* AlH(CH₃)₂* dissociation into AlH(CH₃)* and CH₃* on the Al-terminated θ-CuAl₂(001) surface: harmonic transition-state theory on optB88-vdW//rev-vdW-DF2 (remark: the same calculation in rev-vdW-DF2 missed its lab check on barriers) log₁₀ of the forward rate constant kf (s⁻¹) at 200 °C 9.1, log₁₀ of the forward rate constant kf (s⁻¹) at 300 °C 9.5, log₁₀ of the forward rate constant kf (s⁻¹) at 400 °C 9.8, log10 of the backward rate constant in site⁻¹ s⁻¹ at 300 °C and unit coverages 8.3, base-10 logarithm of the reactive sticking coefficient at 300 °C 0.0
* clean (110)-oriented RuAl surface, Si atom (in C6H15NSi; bonded to H and N, and to 2 Ru and Al of the surface) of reacted SiH3(NiPr2) (split into C6H15NSi (on Al and Ru) and 2 × H (on Ru)), adsorbed at an areal density of 1.00/nm²: PBEsol ΔSCF on r2SCAN+rVV10 geometries (remark: not checked against measurements; other products may be lower) ΔEB(Si 2p3/2) relative to Si bound to 3 H and N in gaseous SiH₃(NiPr₂), after adding the work function Φ of the adsorbate-free surface -1.75 eV
* the gas-phase dissociative electron attachment e⁻ + ZnCl(NH2) → Zn(NH2) + Cl⁻: r2SCAN-D4//ωB97X-D3(BJ) (remark: not checked against measurements) thermodynamic energy threshold E_thr at 0 K 0.98 eV
* In-Ga-Zn oxide (amorphous, 2:1:1 metal atomic ratio), O atom (of a hydroxyl; neighbours In at 2.13 Å (which has 5 O), In at 2.27 Å (6 O); H at 0.969 Å; 0.97 Å from the defect) at interstitial H (charge -1; as a hydroxyl; nearest metals In at 2.6 Å, In at 2.7 Å, Zn at 2.8 Å, Ga at 2.8 Å and Zn at 3.2 Å): HSE06 on r2SCAN geometries (remark: such values missed their lab check; a learned potential made the glass; it may ionize in a larger cell; metals trap two of the electrons, and in HSE06 such forms are almost never as stable as charge +1; the sign means little, as η is near 1) ¹⁷O NMR quadrupolar coupling parameter C_Q 7.15 MHz, quadrupole asymmetry parameter η 0.82
* cluster of 4 Fe atoms on a MoS₂ monolayer, most stable configuration found, no reaction with the surface: r2SCAN+rVV10 (remark: this method missed its lab check) energy released per atom when isolated adatoms aggregate into the cluster (positive if exothermic) 0.69 eV, E_f/atom, referenced to the bulk metal 2.13 eV, average binding energy per atom of the supported cluster, free-atom reference (positive = bound) 2.76 eV
* freestanding (101)-oriented Hf₀.₅Zr₀.₅O₂ thin film 7 cation layers thick, cut from the ferroelectric orthorhombic Pca2_1 phase, polarization along the c axis, alternating Hf/Zr layers, bare surfaces: one-shot HSE06 on r2SCAN+rVV10 orbitals and geometries (remark: not checked against measurements; the k-mesh can miss a band edge) electron affinity from the bulk CBM at the positive polar surface 0.69 eV, EA (bulk band edge, negative polar face) 2.61 eV
* dissociation of adsorbed MoI₃ into MoI₂* and I* on Si-terminated Mo₃Si(110): harmonic transition-state theory on optB88-vdW//rev-vdW-DF2 (remark: the same calculation in rev-vdW-DF2 missed its lab check on barriers) log₁₀ of the forward rate constant kf (s⁻¹) at 200 °C 9.8, log₁₀ of the forward rate constant kf (s⁻¹) at 300 °C 10.2, log₁₀ of the forward rate constant kf (s⁻¹) at 400 °C 10.5, log10 of the backward rate constant in site⁻¹ s⁻¹ at 300 °C and unit coverages 11.2
* second transition state in the aqueous cleavage of the Si-N bond of SiF3-N(SiH3)2 (a cluster model of silicon nitride) by water (helped by NH4⁺), 3 further explicit waters, etchant at 1 mol/L, associative path; at this point: H transfer: ωB97M-V/SMD//B3LYP-D4 Si-N Wiberg bond order (bond to the leaving group) 0.74, central Si atomic charge (IAO) 1.97 e, IAO charge on the leaving N -1.33 e